Simulation summary

crystal  case  functional  remark  result
slab model of the orthorhombic Pca21 ZrO2 (101) surface (free-standing, 8 cation layers)  biaxially strained by +1.5%, bare surfaces, polar axis [001]  r2SCAN+rVV10  this method missed its lab check; it may have no barrier to the lower form; only metastable  change from the bulk in the spacing between cation layers 1 and 2 (counted from the polarization's positive face) -27.4 %; change from the bulk in the spacing between cation layers 2 and 3 (counted from the polarization's positive face) 20.4 %; change from the bulk in the spacing between cation layers 3 and 4 (counted from the polarization's positive face) -12.0 %; change from the bulk in the spacing between cation layers 4 and 5 (counted from the polarization's positive face) 3.7 %; change from the bulk in the spacing between cation layers 5 and 6 (counted from the polarization's positive face) -1.5 %; change from the bulk in the spacing between cation layers 6 and 7 (counted from the polarization's positive face) 11.7 %
substrate-free HfO2 film 5 cation layers thick, cut parallel to the (001) plane of the antipolar Pbca crystal  indexed with a = 10.0 Å, b = 5.2 Å, c = 5.0 Å, no adsorbates  r2SCAN+rVV10  this method missed its lab check  change from the bulk in the spacing between cation layers 1 and 2 (counted from the surface, mean of both faces) -9.8 %; change from the bulk in the spacing between cation layers 2 and 3 (counted from the surface, mean of both faces) 1.9 %
substrate-free Hf0.5Zr0.5O2 film 5 cation layers thick, cut parallel to the (101) plane of the tetragonal P42/nmc crystal  1 H2O adsorbed on each side of the slab per 45 Å² cell, Hf and Zr on alternating planes, indexed to a 3.6 × 3.6 × 5.2 Å bulk cell  r2SCAN+rVV10  not checked against measurements; sensitive to the arrangement of H  change from the bulk in the spacing between cation layers 1 and 2 (counted from the face with the higher vacuum level) -0.6 %; change from the bulk in the spacing between cation layers 2 and 3 (counted from the face with the higher vacuum level) 0.1 %; change from the bulk in the spacing between cation layers 3 and 4 (counted from the face with the higher vacuum level) 0.0 %; change from the bulk in the spacing between cation layers 4 and 5 (counted from the face with the higher vacuum level) -0.4 %